Calculated properties

Within DFT (r2SCAN), a neutral missing Au atom (VAu) (site 2 of 5) in TaAu5 (Amm2, No. 38) (36-atom cell) is found to have a mean outward NN displacement Δr around the defect of -0.062 Å and a greatest distance moved by any host atom of 0.105 Å.

Within hybrid DFT (HSE06), the (100) surface of Ga3NPSb (Imm2) (7.3 Å film) (remark: doubtful: it includes the strain energy of another functional's geometry) is found to have a surface energy γ of 0.40 J m⁻².

Within r2SCAN+rVV10, a (010)-oriented TiNbNi surface (Ima2, No. 46) (12.1 Å film) is found to have a surface energy γ of 2.71 J m⁻².

a (100)-oriented Cd2HgSSe2 surface (I-4m2, No. 119) (6.4 Å film) was studied in TASK, where its EA equals 3.64 eV.

Within DFT (r2SCAN), a neutral missing In atom (VIn) (4-fold site) in LaPdAg2In4 (R-3m, No. 166) (32-atom cell) is found to have a mean outward NN displacement Δr around the defect of -0.573 Å and a greatest distance moved by any host atom of 0.657 Å.

Y2MnSe4 (Fd-3m, No. 227) was studied in DFT (r2SCAN), where its unit-cell parameter a equals 11.58 Å.

Within OFR2, a neutral O vacancy (next to 1 Fe) in Ba3ScFe2O9 (P-3m1) (30-atom cell, from the pure elements) (remark: doubtful: it includes the strain energy of another functional's geometry) is found to have a defect formation energy of 1.68 eV.

Within hybrid DFT (HSE06), a substitutional Al impurity at the Si site (AlSi) (site 3 of 3) in Ca2PtPd3Si4 (C222, No. 21) (1 in 12) is found to have an energy of substitution of -0.06 eV.

A slab model of the (10-10) surface of AlSiO3 (about 8 Å thick (on the ordered crystal's own axes), with Se for the outermost O) was studied in hybrid DFT (HSE06), where its calculated minimum direct band gap equals 3.679 eV.

Within DFT (PBEsol), a neutral O interstitial in LuPb2SbO6 (C2/m) (30-atom cell) (remark: doubtful: the cell's symmetry or starting geometry may have kept it from a lower structure) is found to have a cell spin magnetic moment of 2 μB and a maximum spin magnetic moment on a single atom of 0.959 μB.

Pt14BiSi20 (P1) (close pair) was studied in hybrid DFT (HSE06) (remark: doubtful: it includes the strain energy of another functional's geometry), where its pair interaction energy E_int (negative values indicate attraction) equals -0.052 eV.

Within DFT (LDA), Ti2IrGe2 (P4/mnc, No. 128) is found to have a density of states within about 0.4 eV of the Fermi energy of 0.684 states/eV per atom.

A substitutional Co impurity at the Ni site (CoNi) (site 3 of 3) in WNi7 (P-6m2, No. 187) (1 in 21) was studied in HISS, where its density of states within about 0.4 eV of the Fermi energy equals 0.466 states/eV per atom.

Within DFT (PBEsol), hexagonal Pd2Ge (P-62m, No. 189) is found to have a density of states within about 0.4 eV of the Fermi energy of 0.238 states/eV per atom.

Within DFT (r2SCAN), MgNbZn2 (P4/mmm, No. 123) is found to have a unit-cell parameter a of 2.947 Å and a c of 7.447 Å.

Within mBEEF, a neutral missing Ti atom (VTi) in TiPdNiAl (F-43m, No. 216) (32-atom cell) is found to have a density of states within about 0.4 eV of the Fermi energy of 0.621 states/eV per atom.